DFT results

When chalcopyrite silver indium disulfide (temperature: 600, bands: hse06, doping: 19) is calculated with Boltzmann transport at a constant relaxation time (r²SCAN's bands fitted to HSE06's, with spin-orbit coupling), the Seebeck coefficient with 10¹⁹ electrons per cm³ at 600 K from the bands alone is -174 μV/K, the conductivity mass with 10¹⁹ electrons per cm³ at 600 K is 0.20 mₑ, the complexity factor with 10¹⁹ electrons per cm³ at 600 K is 0.8, the peak power factor with electrons at 600 K for 10 fs is 4.4 μW/(cm K²), the peak power factor with electrons at 600 K for 10 fs along the best axis is 4.6 μW/(cm K²) and the ratio of the best axis's peak power factor with electrons at 600 K to the worst axis's at that doping is 1.0. When Cu2ZrSe2S (C2/m) (temperature: 600, bands: hse06, doping: 19) is calculated with Boltzmann transport at a constant relaxation time (r²SCAN's bands fitted to HSE06's, with spin-orbit coupling), the Seebeck coefficient with 10¹⁹ electrons per cm³ at 600 K from the bands alone is -398 μV/K, the conductivity mass with 10¹⁹ electrons per cm³ at 600 K is 0.85 mₑ, the complexity factor with 10¹⁹ electrons per cm³ at 600 K is 1.5, the peak power factor with electrons at 600 K for 10 fs is 16.1 μW/(cm K²), the peak power factor with electrons at 600 K for 10 fs along the best axis is 39.6 μW/(cm K²) and the ratio of the best axis's peak power factor with electrons at 600 K to the worst axis's at that doping is 24.3.